Simulation summary

crystal  space group  functional  result
hexagonal Bi2PdSc6  P-62m  DFT-r2SCAN  Bi NQCC (absolute value) 20.6 MHz; max. NQR freq. (Bi) 3.43 MHz
orthorhombic Cl4CsCu2Li  I222  r²SCAN+rVV10  Li NQCC (absolute value) 0.026 MHz; max. NQR freq. (Li) 0.013 MHz; copper electric field gradient (V_zz) -8.25 ×10²¹ V/m²; EFG asymmetry parameter η at the Cu site 0.10; Cu NQCC (absolute value) 43.9 MHz; max. NQR freq. (Cu) 22.0 MHz
cubic AlPtSr  P2_13  DFT-r2SCAN  Al NQCC (absolute value) 16.3 MHz; max. NQR freq. (Al) 4.88 MHz
tetragonal InSc2Sn  P4/mmm  DFT-r2SCAN  In NQCC (absolute value) 328 MHz; max. NQR freq. (In) 54.6 MHz; tin electric field gradient (V_zz) -16.7 ×10²¹ V/m²; EFG asymmetry parameter η at the Sn site 0.00
PdGa12Al6  R-3  DFT-r2SCAN  Al NQCC (absolute value) 5.38 MHz; max. NQR freq. (Al) 1.52 MHz
monoclinic H2K2Po  C2/c  r²SCAN+rVV10  H NQCC (absolute value) 0.212 MHz; max. NQR freq. (H) 0.159 MHz; polonium electric field gradient (V_zz) -1.91 ×10²¹ V/m²; EFG asymmetry parameter η at the Po site 0.16
tetragonal BeGa2S4  I-42m  DFT-r2SCAN  Ga NQCC (absolute value) 1.03 MHz; max. NQR freq. (Ga) 0.515 MHz; sulfur electric field gradient (V_zz) -11.4 ×10²¹ V/m²; EFG asymmetry parameter η at the S site 0.48; S NQCC (absolute value) 19.1 MHz; max. NQR freq. (S) 9.90 MHz
tetragonal Ni2P2Zr  I4/mmm  DFT-r2SCAN  Ni NQCC (absolute value) 6.26 MHz; max. NQR freq. (Ni) 3.13 MHz; phosphorus electric field gradient (V_zz) 5.83 ×10²¹ V/m²; EFG asymmetry parameter η at the P site 0.00
orthorhombic ErGa2Pd  Cmcm  DFT-r2SCAN  Ga NQCC (absolute value) 15.7 MHz; max. NQR freq. (Ga) 7.92 MHz
orthorhombic AgBr4K2Rb  Cmcm  r²SCAN+rVV10  K NQCC (absolute value) 1.02 MHz; max. NQR freq. (K) 0.511 MHz; silver electric field gradient (V_zz) -1.08 ×10²¹ V/m²; EFG asymmetry parameter η at the Ag site 0.10
cubic H6Li4Mn  Im-3m  DFT-r2SCAN  Mn NQCC (absolute value) 73.0 MHz; max. NQR freq. (Mn) 21.7 MHz; hydrogen electric field gradient (V_zz) 0.69 ×10²¹ V/m²; EFG asymmetry parameter η at the H site 0.15; H NQCC (absolute value) 0.047 MHz; max. NQR freq. (H) 0.037 MHz
monoclinic MnS2  C2/m  r²SCAN+rVV10  S NQCC (absolute value) 4.43 MHz; max. NQR freq. (S) 2.22 MHz
BaMg2Ir2  I4/mmm  DFT-r2SCAN  Mg NQCC (absolute value) 4.40 MHz; max. NQR freq. (Mg) 1.32 MHz
monoclinic Au2SbZn  C2/m  DFT-r2SCAN  Sb NQCC (absolute value) 129 MHz; max. NQR freq. (Sb) 37.2 MHz
tetragonal BCaNRu  P4/nmm  DFT-r2SCAN  Ru NQCC (absolute value) 12.8 MHz; max. NQR freq. (Ru) 3.85 MHz; boron electric field gradient (V_zz) -2.29 ×10²¹ V/m²; EFG asymmetry parameter η at the B site 0.00; B NQCC (absolute value) 2.24 MHz; max. NQR freq. (B) 1.12 MHz
monoclinic C15H13ClN2O  P2_1  r²SCAN+rVV10  Cl NQCC (absolute value) 67.4 MHz; max. NQR freq. (Cl) 33.8 MHz